DFT results

Within r2SCAN+SOC, GeSi4C (Cm) is found to have an atomic volume of 17.1 Å^3/atom.